Computed values

Q: What does HSE06 on r2SCAN+rVV10 geometries give for scandium-doped Hf0.5Zr0.5O2 in the polar Pca2_1 phase, Sc on 6.25% of cation sites with compensating V_O on 1.56% of O sites (coherent with the (001) plane of the polar phase at +1% biaxial strain, in its own most stable orientation, one SQS supercell (Hf15Zr15Sc2O63)) (remark: not checked against measurements)?
A: The highest occupied electronic level measured from that of the polar Pca2_1 film, with energies lined up at the anions is -0.01 eV and the conduction-band offset relative to the polar Pca21 film (anion-aligned) is 0.02 eV.

Q: What does HSE06 on r2SCAN+rVV10 geometries give for HfO2, tetragonal, S.G. P42/nmc (+1% biaxial strain relative to the polar phase's (101) plane, lowest-energy orientation for this phase) (remark: not checked against measurements)?
A: The highest occupied electronic level measured from that of the polar Pca2_1 film, with energies lined up at the anions is -0.20 eV and the conduction-band offset relative to the polar Pca21 film (anion-aligned) is 0.07 eV.

Task: estimate the HSE06 on r2SCAN+rVV10 geometries result for barium-doped HfO2 in the polar Pca2_1 phase, Ba on 3.12% of cation sites with compensating V_O on 1.56% of O sites (coherent with the (001) plane of the polar phase at -2% biaxial strain, in its own most stable orientation, one SQS supercell (Hf31BaO63)) (remark: not checked against measurements).
Answer: highest occupied electronic level measured from that of the polar Pca2_1 film, with energies lined up at the anions -0.08 eV and conduction-band offset relative to the polar Pca21 film (anion-aligned) -0.10 eV

Task: estimate the HSE06 on r2SCAN+rVV10 geometries result for polar orthorhombic (Pca21) Hf0.5Zr0.5O2 with Y on 6.25% of the cation sites and compensating vacancies on 1.56% of the O sites (clamped to the polar phase's (111) plane at -3% biaxial strain, in its own lowest orientation, one quasi-random Hf15Zr15Y2O63 cell) (remark: not checked against measurements).
Answer: highest occupied electronic level measured from that of the polar Pca2_1 film, with energies lined up at the anions -0.01 eV and conduction-band offset relative to the polar Pca21 film (anion-aligned) 0.00 eV

Task: estimate the HSE06 on r2SCAN+rVV10 geometries result for cerium-doped HfO2 in the polar Pca2_1 phase, Ce on 6.25% of cation sites (coherent with the (111) plane of the polar phase at +1% biaxial strain, in its own most stable orientation, one SQS supercell (Hf30Ce2O64)) (remark: not checked against measurements).
Answer: highest occupied electronic level measured from that of the polar Pca2_1 film, with energies lined up at the anions 0.00 eV and conduction-band offset relative to the polar Pca21 film (anion-aligned) 0.00 eV

Task: estimate the HSE06 on r2SCAN+rVV10 geometries result for monoclinic (P21/c) ZrO2 with Ce on 6.25% of the cation sites (clamped to the polar phase's (001) plane at -3% biaxial strain, in its own lowest orientation, one quasi-random Zr30Ce2O64 cell) (remark: not checked against measurements; the monoclinic phase is strongly distorted).
Answer: highest occupied electronic level measured from that of the polar Pca2_1 film, with energies lined up at the anions -0.24 eV and conduction-band offset relative to the polar Pca21 film (anion-aligned) 0.04 eV

Q: What does HSE06 on r2SCAN+rVV10 geometries give for m-phase ZrO2 (P21/c) with a germanium content of 6.25% of all cations (coherent with the (111) plane of the polar phase at +2% biaxial strain, in its own most stable orientation, one SQS supercell (Zr30Ge2O64)) (remark: not checked against measurements; the polar phase is strongly distorted)?
A: The highest occupied electronic level measured from that of the polar Pca2_1 film, with energies lined up at the anions is 0.08 eV and the conduction-band offset relative to the polar Pca21 film (anion-aligned) is -0.30 eV.

Q: What does HSE06 on r2SCAN+rVV10 geometries give for barium-doped ZrO2 in the polar Pca2_1 phase, Ba on 3.12% of cation sites with compensating V_O on 1.56% of O sites (coherent with the (001) plane of the polar phase at +3% biaxial strain, in its own most stable orientation, one SQS supercell (Zr31BaO63)) (remark: not checked against measurements)?
A: The highest occupied electronic level measured from that of the polar Pca2_1 film, with energies lined up at the anions is -0.11 eV and the conduction-band offset relative to the polar Pca21 film (anion-aligned) is 0.13 eV.